| Formula | Space group | Case | Functional | Mean transverse strain [%] |
|---|---|---|---|---|
| La₆IrO₁₂ | R-3, #148 | +0.8% uniaxial strain along [0001] | HSE06 | -0.230 |
| MgSe | R3m | -0.8% uniaxial strain along [1-100] | r2SCAN | 0.274 |
| Ba₃In₂O₆ | I4/mmm, #139 | +1% uniaxial strain along [110] | r2SCAN | -0.250 |
| MgCdZnO₃ | P3m1, #156 | -1.5% uniaxial strain along [1-100] | r2SCAN | 0.546 |
| AlP | P4₂/mnm, #136 | +3% uniaxial strain along [001] | r2SCAN | -0.957 |
| Sn₂S₂SeTe | P3m1, #156 | -0.5% uniaxial strain along [1-100] | r2SCAN+D3(BJ) | 0.154 |
| CuAlS2 | P63/mmc | -1.2% uniaxial strain along [11-20] | r2SCAN | 0.223 |
| Föppl-structure LiO | - | -1.5% uniaxial strain along [11-20] | r2SCAN | 0.285 |
| Au5Sn | R32 | +1.5% uniaxial strain along [0001] | r2SCAN | -0.534 |
| CdZnS₂ | R3m, #160 | -1.6% uniaxial strain along [0001] | r2SCAN | 0.507 |
| In₂GaTeSe₂ | P3m1, #156 | +1.6% uniaxial strain along [11-20] | r2SCAN+D3(BJ) | -0.440 |
| GaAl2P3 | P3m1 | -0.8% uniaxial strain along [0001] | r2SCAN | 0.161 |
| BeZnSe₂ | R3m, #160 | +1% uniaxial strain along [0001] | r2SCAN | -0.223 |
| Zr₂PtS₆ | P-3m1, #164 | +3% uniaxial strain along [1-100] | HSE06+D3 | -0.636 |
| SnGe₆C | P3m1, #156 | +1.5% uniaxial strain along [0001] | r2SCAN | -0.246 |
| InAl₂PAs₂ | I-4m2, #119 | -1% uniaxial strain along [110] | r2SCAN | 0.340 |
| MgSiO₃ ilmenite | - | +3% uniaxial strain along [0001] | r2SCAN | -0.350 |
| MgZn3O4 | P3m1 | +1.5% uniaxial strain along [0001] | r2SCAN | -0.516 |
| V₈Rh | I4/mmm, #139 | +1.2% uniaxial strain along [001] | r2SCAN | -0.395 |
| Zr₂VAl₃ | R-3m, #166 | -2.4% uniaxial strain along [0001] | r2SCAN | 0.545 |
| Ag₂SnGeBr₆ | R3, #146 | -4.5% uniaxial strain along [0001] | HSE06 | 0.917 |
| TaVIr₆Al₄ | I4/mmm, #139 | +2.4% uniaxial strain along [001] | PBEsol | -0.730 |
| 1T-TiSe₂ | - | +1.2% uniaxial strain along [1-100] | r2SCAN+D3(BJ) | -0.303 |
| YHBrI | P6₃mc, #186 | +2% uniaxial strain along [0001] | HSE06+D3 | -0.055 |